Simulation summary

r2SCAN meta-GGA predicts that intermetallic Sc5SnBi4(110) [I4/m, #87] (19.8-Å-thick slab) has a WF of 4.53 eV. GGA-PBEsol gives a (110) surface slab of MoRu3Si2 (molybdenum ruthenium silicide) (thickness: approx. 8 Å, indexing: ordered cell) a WF of 4.85 eV.